clean NiSi(010) surface (indexed in Pnma with b as the shortest axis), C atom (in C10H10Ru; bonded to H, 2 C and Ru; one of 8 alike) of reacted RuCp2 (rearranged), coverage = 0.89/nm2 | r2SCAN ΔSCF on r2SCAN+rVV10 geometries (remark: not checked against measurements; the thin slab distorts; the surface is metastable, as it has a lower form; other products may be lower) | C 1s core-level shift (CLS) referenced to C with one H, 2 C and one Ru as neighbors in the free ruthenocene molecule, with the adsorbate-free substrate's work function added: 0.05 eV | initial-state part of the C 1s shift (relative to C bonded to H, 2 C and Ru in gaseous RuCp2, after adding the adsorbate-free surface's work function): 2.06 eV | final-state (screening) part of the C 1s shift (relative to C bonded to H, 2 C and Ru in gaseous RuCp2, after adding the adsorbate-free surface's work function): -2.01 eV
otherwise Cl-covered Si(001)-2×1, reaction SiHCl3(g) → SiCl3* + H* (dissociative adsorption) at the two atoms of one dimer (bare Si and bare Si), 2.36 nm² cell | HSE06-D3(BJ)//r2SCAN+rVV10 (remark: its k-points omit Γ, so the gap may be too wide) | calculated E_gap (thin slab, incl. surface states, before reaction): 1.56 eV | highest occupied level of the slab relative to the vacuum level before the reaction: -6.31 eV | lowest unoccupied eigenvalue of the slab prior to the step (E_vac = 0): -4.75 eV | calculated HOMO–LUMO gap of the thin slab at the TS (including surface states): 1.94 eV | calculated thin-slab band gap including surface states with the products adsorbed: 2.29 eV
gaseous Cu(NMe2), name: (dimethylamido)copper | ωB97M-V//ωB97X-D3(BJ) | N(2p) character of the hole left by vertical ionisation: 68 % | H(1s) character of the hole left by vertical ionisation: 16 % | Cu(3d) character of the hole left by vertical ionisation: 5 % | Cu(4s) character of the hole left by vertical ionisation: 4 % | root-mean-square (RMS) radius of the orbital from which the electron is removed in vertical ionization: 1.6 Å
Co at the Σ11 (113)[1-10] symmetric tilt grain boundary in fcc Cu, substituting for Cu, 4.72 solute atoms per nm² | r2SCAN (remark: the solute's site lies off the boundary plane) | minimum Co-Cu internuclear distance: 2.49 Å | q_Bader(Co solute): 0.18 e | normal expansion relative to the clean grain boundary: 0.01 Å | local magnetic moment on the Co solute: 1.85 μ_B
4H-SiC (space group P63mc), B on Si's site next to a vacancy of C, on the hexagonal site of C and the quasi-cubic site of Si, net spin 1 μB at charge 0 and 0 μB at charge -1 | HSE06 + one-dimensional multiphonon theory (remark: such values missed their lab check badly, and real capture can be far faster) | direct non-radiative multiphonon capture cross-section for electrons at 300 K, defect initially in charge state 0: 5.2e-14 cm² | direct non-radiative multiphonon capture cross-section for electrons at 150 K, defect initially in charge state 0: 6.8e-14 cm² | direct non-radiative multiphonon capture cross-section for electrons at 450 K, defect initially in charge state 0: 4.4e-14 cm² | direct multiphonon rate coefficient for electron capture at T = 300 K into the defect with initial charge q = 0: 1e-06 cm³/s | thermal activation energy of σn near 300 K, electron capture at q = 0: -0.01 eV
inward migration of O at the Si-terminated t-WSi₂(112) surface, 8 O adatoms per cell (9.7 per nm²), the least tightly bound one going from its lowest-energy adsorbed state to its lowest-energy absorbed state up to 2.15 Å deep, the rest staying on the surface | rev-vdW-DF2 (remark: not checked against measurements; the layer reconstructs the surface, and other reconstructions may be lower) | overall activation barrier Ea (not ZPE-corrected): 1.72 eV | zero-point energy correction to the barrier: -0.04 eV | preexponential factor A at 300 °C: 7.6e+12 s⁻¹
CBr⁻ formation by gas-phase elimination of atomic F from CFBr⁻ | ωB97M-V//ωB97X-D3(BJ) (remark: not checked against measurements) | energy of dissociation at 0 K: 4.88 eV
amorphous Al₂O₃ sandwiched between TaN(001) electrodes, with extra oxygen at an areal density of 4.8 atoms/nm², at interface 1 | r2SCAN (remark: one small model of the interface; the same calculation in HSE06 failed its lab check) | electron Schottky barrier height at the metal/oxide interface: 1.21 eV
amorphous oxide with a metal composition of In:Ga:Zn = 1:3:6, Zn atom (bonded to 3 O; 2.74 Å from the defect) at an O vacancy (charge 0; the missing O was bonded to 4 Zn; nearest metals Zn at 1.6 Å, Zn at 1.7 Å, Zn at 1.8 Å, Zn at 1.9 Å and Zn at 2.7 Å) | HSE06 on r2SCAN geometries (remark: such values missed their lab check; a learned potential made the glass) | ⁶⁷Zn C_Q: 46.3 MHz
gaseous Cu(OAc) | PBE0-D3(BJ) | permanent dipole moment: 2.08 D | E_HOMO: -6.29 eV | calculated H-L gap: 3.88 eV | E_ZPE: 132.9 kJ/mol | absolute entropy at 298 K (standard state): 332 J/(mol K) | harmonic vibrational frequency of the most intense IR band: 1580 cm^-1
gaseous NbO2F⁺, doublet, cation of: fluorodioxoniobium | ωB97X-D3(BJ) | maximum Hirshfeld spin population on a single O atom: 0.89 | spin population (Hirshfeld) of the fluorine atom: -0.01
4-cation-layer unsupported (011) slab of polar Pmn2_1 HfO₂, indexed with a = 3.4 Å, b = 5.1 Å, c = 3.8 Å, no adsorbates, positive and negative faces defined by the polarization of the unrelaxed slab | r2SCAN+rVV10 (remark: not checked against measurements; the film left that phase as it relaxed, and what it became depends on the search) | cation Bader charge averaged over cation layer 1 (layer 1 at the positive polar face): 2.63 e | cation Bader charge averaged over cation layer 2 (layer 1 at the positive polar face): 2.66 e | cation Bader charge averaged over cation layer 3 (layer 1 at the positive polar face): 2.66 e | cation Bader charge averaged over cation layer 4 (layer 1 at the positive polar face): 2.63 e